DFT results

1. Ga6ZrHf (P4/mmm, No. 123), substitutional Sn impurity at the Ga site (Sn(Ga)) (next to 8 Ga and 4 Hf), 1 of 24 replaced: HSE06 density of states within about 0.4 eV of the Fermi energy 0.377 states/eV per atom
2. Mo6WTa (P4/mmm, No. 123), neutral antisite Ta on the Mo sublattice (Ta(Mo)) (site 3 of 3), simulation box of 32 atoms: r²SCAN-L density of states within about 0.4 eV of the Fermi energy 0.489 states/eV per atom
3. IrTi3O (I4/mcm, No. 140), neutral interstitial H atom (H(i)), simulation box of 30 atoms: LDA density of states within about 0.4 eV of the Fermi energy 0.848 states/eV per atom
4. SnMg2SrSi (I4mm, No. 107), substitutional Ge impurity at the Sn site (Ge(Sn)), 1 of 5 replaced: M06-SX density of states within about 0.4 eV of the Fermi energy 0.230 states/eV per atom
5. V2Nb5CN6 (P3m1, No. 156), substitutional P impurity at the N site (P(N)) (site 2 of 6), with 16.7% phosphorus: PBEsol density of states within about 0.4 eV of the Fermi energy 0.333 states/eV per atom
6. LaMg2Ca (Fm-3m, No. 225), neutral antisite Mg on the Ca sublattice (Mg(Ca)), simulation box of 32 atoms: HSE06 density of states within about 0.4 eV of the Fermi energy 0.654 states/eV per atom
7. PtTi3 (Pm-3n, No. 223), substitutional Cd impurity at the Ti site (Cd(Ti)), with 16.7% cadmium: vdW-DF-C09 density of states within about 0.4 eV of the Fermi energy 1.109 states/eV per atom
8. Cu5AuPt2 (I4/mmm, No. 139), substitutional Co impurity at the Cu site (Co(Cu)) (next to 8 Cu and 4 Pt), 1 of 20 replaced: r2SCAN (remark: doubtful) density of states within about 0.4 eV of the Fermi energy 0.406 states/eV per atom, spin polarisation near the Fermi level -9.39 %
9. AlCu2TeSe2 (Cm, No. 8): HISS density of states within about 0.4 eV of the Fermi energy 0.442 states/eV per atom
10. In3Pd12W (P4/mmm, No. 123): MS-B86bl density of states within about 0.4 eV of the Fermi energy 0.531 states/eV per atom
11. In2Cu4TiMg (P4/mmm, No. 123), substitutional Pd impurity at the Cu site (Pd(Cu)), 1 of 16 replaced: PBEsol density of states within about 0.4 eV of the Fermi energy 0.355 states/eV per atom
12. Ge2TeSe2S4 (C2/m, No. 12): vdW-DF3-opt2 density of states within about 0.4 eV of the Fermi energy 0.151 states/eV per atom